Computed values

compound & system & functional & remark & result \\
\hline
N at the symmetric Σ7 (21$\bar{3}$0)[0001] tilt GB in hexagonal close-packed Ru & interstitial, 1.64 solute atoms per nm² & PBEsol + Landauer transport & the same calculation in r2SCAN missed its lab check on pure metals' clean boundaries & specific resistance added to the clean boundary's 0.098 fΩ m²; specific resistance 0.678 fΩ m²; mean electron reflection probability 49.7 %; Landauer conductance per area 0.7334 ×10¹⁵ S/m² \\
B at the Σ5 twist boundary on the (001) plane of bcc Mo & interstitial, 2.01 solute atoms per nm² & r2SCAN + Landauer transport & this method missed its lab check on pure metals' clean boundaries; may not be converged & specific resistance added to the clean boundary's 0.18 fΩ m²; specific resistance 1.30 fΩ m²; mean electron reflection probability 61.6 %; Landauer conductance per area 0.4746 ×10¹⁵ S/m² \\
Co at the symmetric Σ11 (332)[1$\bar{1}$0] tilt GB in face-centered cubic Cu & substituting for Cu, 3.34 solute atoms per nm² & r2SCAN + Landauer transport & this method missed its lab check on pure metals' clean boundaries; the solute hardly binds there; the solute's site lies off the boundary plane; what a magnetic solute adds depends strongly on the functional; may not be converged & specific resistance added to the clean boundary's 0.098 fΩ m²; specific resistance 0.280 fΩ m²; mean electron reflection probability 23.9 %; Landauer conductance per area 0.8537 ×10¹⁵ S/m² \\
H-decorated Σ5 (210)[001] symmetric tilt GB in face-centred cubic Ir & interstitial, 6.05 solute atoms per nm² & r2SCAN + Landauer transport & this method missed its lab check on pure metals' clean boundaries; may not be converged & specific resistance added to the clean boundary's -0.020 fΩ m²; specific resistance 0.438 fΩ m²; mean electron reflection probability 47.3 %; Landauer conductance per area 1.080 ×10¹⁵ S/m² \\
Si at the Σ9 (221)[1$\bar{1}$0] symmetric tilt grain boundary in fcc Rh & substituting for Rh, 4.62 solute atoms per nm² & PBEsol + Landauer transport & the same calculation in r2SCAN missed its lab check on pure metals' clean boundaries; may not be converged & specific resistance added to the clean boundary's 0.158 fΩ m²; specific resistance 0.565 fΩ m²; mean electron reflection probability 55.9 %; Landauer conductance per area 0.9892 ×10¹⁵ S/m² \\
interstitial C at the Σ7 (321)[-111] symmetric tilt grain boundary in CsCl-type RuAl & 3.0 solute atoms per nm² & r2SCAN + Landauer transport & this method missed its lab check on pure metals' clean boundaries; the functionals differ widely on the added resistance; may not be converged & specific resistance added to the clean boundary's -0.010 fΩ m²; specific resistance 1.11 fΩ m²; mean electron reflection probability 60.3 %; Landauer conductance per area 0.5434 ×10¹⁵ S/m² \\
Si substituting for Al at the Σ5 (210)[001] symmetric tilt grain boundary in L12 Al3Sc & 0.89 solute atoms per nm² & PBEsol + Landauer transport & the same calculation in r2SCAN missed its lab check on pure metals' clean boundaries; may not be converged & specific resistance added to the clean boundary's 0.070 fΩ m²; specific resistance 1.55 fΩ m²; mean electron reflection probability 47.3 %; Landauer conductance per area 0.3053 ×10¹⁵ S/m² \\
Zn substituting for Co at the Σ11 (113)[1$\bar{1}$0] symmetric tilt grain boundary in fluorite CoSi$_{2}$ & 2.13 solute atoms per nm² & r2SCAN + Landauer transport & this method missed its lab check on pure metals' clean boundaries; may not be converged & specific resistance added to the clean boundary's 0.56 fΩ m²; specific resistance 2.54 fΩ m²; mean electron reflection probability 67.1 %; Landauer conductance per area 0.2640 ×10¹⁵ S/m² \\
Mg on the Al site at the (101)[010] symmetric tilt grain boundary of θ-CuAl$_{2}$ & 4.34 solute atoms per nm² & LAK + Landauer transport & the same calculation in r2SCAN missed its lab check on pure metals' clean boundaries; a lower structure of the clean boundary exists; may not be converged & specific resistance added to the clean boundary's 0.184 fΩ m²; specific resistance 0.861 fΩ m²; mean electron reflection probability 45.2 %; Landauer conductance per area 0.5250 ×10¹⁵ S/m² \\
interstitial C at the Σ9 (221)[1-10] symmetric tilt grain boundary in CsCl-type NiAl & 1.35 solute atoms per nm² & r2SCAN + Landauer transport & this method missed its lab check on pure metals' clean boundaries; a lower structure may exist; may not be converged & specific resistance added to the clean boundary's 0.010 fΩ m²; specific resistance 1.12 fΩ m²; mean electron reflection probability 54.3 %; Landauer conductance per area 0.4845 ×10¹⁵ S/m² \\
Ta replacing Si at the (011) twin boundary of C54-type TiSi$_{2}$ & 3.53 solute atoms per nm², with a the shortest axis and c the longest & r2SCAN + Landauer transport & this method missed its lab check on pure metals' clean boundaries; may not be converged & specific resistance added to the clean boundary's 0.892 fΩ m²; specific resistance 1.72 fΩ m²; mean electron reflection probability 51.2 %; Landauer conductance per area 0.2980 ×10¹⁵ S/m² \\
Ti-substituted (112)[1$\bar{1}$0] STGB (Si site) of C11b MoSi$_{2}$ & 1.22 solute atoms per nm² & LAK + Landauer transport & the same calculation in r2SCAN missed its lab check on pure metals' clean boundaries; may not be converged; sensitive to the cell, as the crystal has few channels & specific resistance added to the clean boundary's -1.5 fΩ m²; specific resistance 14.9 fΩ m²; mean electron reflection probability 63.3 %; Landauer conductance per area 0.04264 ×10¹⁵ S/m² \\
bcc W asymmetric Σ75 (3 $\bar{4}$ 0)/(2 $\bar{1}$1 10) GB, 52.2° misorientation, with interstitial O & site ranked 1 of 117 from the most stable by a learned potential, 0.66 solute atoms per nm² & LAK + Landauer transport & the same calculation in r2SCAN missed its lab check on pure metals' clean boundaries & specific resistance added to the clean boundary's -0.038 fΩ m²; specific resistance 1.97 fΩ m²; mean electron reflection probability (incident from the (3 -4 0) grain) 58.3 %; mean electron reflection probability (incident from the (2 -11 10) grain) 58.1 %; Landauer conductance per area 0.2960 ×10¹⁵ S/m² \\